Calculated properties

crystal, system, method, remark, result
"initially bare amorphous InGaZnO4, after adsorbing 6.0 HCl per nm²", 1.16 nm² cell, r²SCAN+rVV10, "a rebuilt layer, which a real surface needn't reach; from a provisional projection; one patch of a glass that a learned potential made", "pre-modification mean ICOHP of the back bonds to O that survive, at surface Zn that becomes bonded to 1 added Cl -1.80 eV; bond-averaged ICOHP for intact back bonds from surface Zn with 1 added Cl to neighboring O, after modification -1.84 eV"
clean (110) surface of rutile-phase SnO₂ following HF adsorption to a coverage of 7.0 molecules/nm², 1.29 nm² surface cell, r²SCAN+rVV10, from a provisional projection; sensitive to the slab's thickness, "pre-modification mean ICOHP of the back bonds to O that survive, at surface Sn that becomes bonded to 1 added F -5.00 eV; bond-averaged ICOHP for intact back bonds from surface Sn with 1 added F to neighboring O, after modification -4.61 eV"
"a rearranged form of hydroxylated tetragonal SrTiO3(001), SrO-ended, with OH that bridge two Sr and lattice OH, after adsorbing 3.3 HCl per nm²", 1.21 nm² cell, r²SCAN+rVV10, "a rebuilt layer, which a real surface needn't reach; from a provisional projection", "pre-modification mean ICOHP of the back bonds to O that survive, at surface Sr that becomes bonded to 1 added Cl -0.72 eV; bond-averaged ICOHP for intact back bonds from surface Sr with 1 added Cl to neighboring O, after modification -0.73 eV"
"initially bare α-Al2O3(0001), after replacing 2.9 O per nm² by S", 1.37 nm² cell, r²SCAN+rVV10, "a rebuilt layer, which a real surface needn't reach; from a provisional projection", "pre-modification mean ICOHP of the back bonds to O that survive, at surface Al that becomes bonded to 1 added S -6.00 eV; bond-averaged ICOHP for intact back bonds from surface Al with 1 added S to neighboring O, after modification -5.35 eV"
"hexagonal La₂O₃(0001) surface, bare to begin with, after 5.8 O per nm² were each replaced by 2 Cl", 1.20 nm² surface cell, r²SCAN+rVV10, "a rebuilt layer, which a real surface needn't reach; from a provisional projection", "pre-modification mean ICOHP of the back bonds to O that survive, at surface La that becomes bonded to 2 added Cl -3.61 eV; bond-averaged ICOHP for intact back bonds from surface La with 2 added Cl to neighboring O, after modification -4.13 eV"
"F-substituted anatase TiO₂(001), with 10.9 O/nm² of the initially bare surface replaced by 2 F per O", 1.28 nm² surface cell, r²SCAN+rVV10, "a rebuilt layer, which a real surface needn't reach; from a provisional projection; the starting surface has a lower form", "pre-modification mean ICOHP of the back bonds to O that survive, at surface Ti that becomes bonded to 3 added F -4.18 eV; bond-averaged ICOHP for intact back bonds from surface Ti with 3 added F to neighboring O, after modification -3.88 eV"
"HCl/α-MoO₃(010) adsorption system (3.1 molecules nm⁻², initially clean surface)", 1.29 nm² surface cell, r²SCAN+rVV10, "a rebuilt layer, which a real surface needn't reach; from a provisional projection; the slab may be too thin", "average ICOHP of the intact Mo–O back bonds before surface modification (lifted surface Mo bonded to 3 added Cl) -9.18 eV; avg. intact Mo-O back-bond ICOHP (after modification, lifted surface Mo bonded to 3 added Cl) -2.60 eV"